Calculated properties

MoRh2Al [P4/mmm], (110) surface, 7.9 Å film by r²SCAN => surface formation energy 2.59 J m⁻²
Zr2AuAg [P4/mmm], (110) surface, 6.5 Å film by r²SCAN => surface formation energy 1.41 J m⁻²
SrIrZnSn(11-20) surface [R3m], 8.8 Å film by mBEEF (remark: doubtful: it includes the strain energy of another functional's geometry) => surface formation energy 0.96 J m⁻²
uranium dodecaboride (UB12) [Fm-3m], (001) face, 7.4 Å film by MS-PBEl (remark: doubtful: it includes the strain energy of another functional's geometry) => surface formation energy 4.24 J m⁻²
InScO3(11-20) surface [P63/mmc], 5.1 Å film by PBEsol => surface formation energy 1.32 J m⁻²
Al2SiS(110) surface [I-42d], 7.8 Å film by PBEsol => surface formation energy 0.78 J m⁻²
Y3Rh2NiIn3(10-10) surface [P-62m], 12.8 Å film by LDA (remark: doubtful: it includes the strain energy of another functional's geometry) => surface formation energy 1.67 J m⁻²
LiScPdSn(110) surface [F-43m], 6.8 Å film by r2SCAN+D3(BJ) => surface formation energy 1.49 J m⁻²
FeBi2F8(010) surface [C2/m], 7.3 Å film by r²SCAN => surface formation energy 0.42 J m⁻²
SrIn2Bi(100) surface [Pmmn], 9.7 Å film by r²SCAN => surface formation energy 0.43 J m⁻²
LaIrSn3(100) surface [I4mm], 7.1 Å film by PBEsol => surface formation energy 0.92 J m⁻²
θ-TaN [P-6m2], (11-20) surface, 7.3 Å film by r2SCAN+rVV10 (remark: doubtful: it includes the strain energy of another functional's geometry) => surface formation energy 3.76 J m⁻²
Ag2GeS2Se(100) surface [Cmc21], 11.8 Å film by PET-OMat-S (machine-learned potential) => surface formation energy 0.10 J m⁻²
RuRh2Co [R-3m], (11-20) surface, 7.9 Å film by vdW-DF (remark: doubtful: it includes the strain energy of another functional's geometry) => surface formation energy 2.28 J m⁻²
LaAuSn(11-20) surface [P63mc], 4.8 Å film by HSE03 (remark: doubtful: it includes the strain energy of another functional's geometry) => surface formation energy 1.05 J m⁻²
Y2C [Fd-3m], (001) surface, 7.7 Å film by r²SCAN => surface formation energy 0.92 J m⁻²
MgSc2MnO6(11-20) surface [R-3], 10.5 Å film by HSE06 => surface formation energy 1.34 J m⁻²
HfTi2N(100) surface [Cmmm], 11.4 Å film by mBEEF (remark: doubtful: it includes the strain energy of another functional's geometry) => surface formation energy 1.95 J m⁻²
Mg3Sc4Hf(110) surface [P4/mmm], 11.4 Å film by r2SCAN+SOC (remark: doubtful: it includes the strain energy of another functional's geometry) => surface formation energy 1.24 J m⁻²
AuSnBi2 [Pmmn], (100) surface, 3.9 Å film by optB88-vdW (remark: doubtful: it includes the strain energy of another functional's geometry) => surface formation energy 0.43 J m⁻²
PdAu2Cu2Zn2(001) surface [C2/m], 18.8 Å film by r²SCAN => surface formation energy 1.35 J m⁻²
Rb2SrSnTe4(001) surface [I-42m], 11.9 Å film by HSE06 => surface formation energy 0.43 J m⁻²
D019 La3Al(0001) surface, 5.4 Å film by r2SCAN+SOC => surface formation energy 0.82 J m⁻²
dipotassium trisulfide (K2S3) [Cmc21], (100) face, 10.8 Å film by LDA (remark: doubtful: it includes the strain energy of another functional's geometry) => surface formation energy 0.38 J m⁻²
Pd2NiTe2(110) surface [Ibam], 10.9 Å film by HSE06 (remark: doubtful: it includes the strain energy of another functional's geometry) => surface formation energy 0.67 J m⁻²
ZrAuIn(11-20) surface [P63/mmc], 9.6 Å film by OFR2 (remark: doubtful: it includes the strain energy of another functional's geometry) => surface formation energy 1.27 J m⁻²
MoPt5(10-10) surface [P-62m], 12.4 Å film by PET-OMat-S (machine-learned potential) => surface formation energy 1.86 J m⁻²
Y3RuAl3Sn2(10-10) surface [P-62m], 12.4 Å film by vdW-DF2 (remark: doubtful: it includes the strain energy of another functional's geometry) => surface formation energy 0.90 J m⁻²
Ti3VAl2N2(11-20) surface [P3m1], 4.4 Å film by PBEsol => surface formation energy 2.42 J m⁻²
Ti4CoGe3(101) surface [I4/mcm], 11.0 Å film by SevenNet-0 (machine-learned potential) => surface formation energy 1.65 J m⁻²
AgCuGeSe3(010) surface [Cc], 6.0 Å film by HSE06 (remark: doubtful: it includes the strain energy of another functional's geometry) => surface formation energy 0.33 J m⁻²
Zr2TiRh3(001) surface [Immm], 21.9 Å film by PET-OMat-S (machine-learned potential) => surface formation energy 1.33 J m⁻²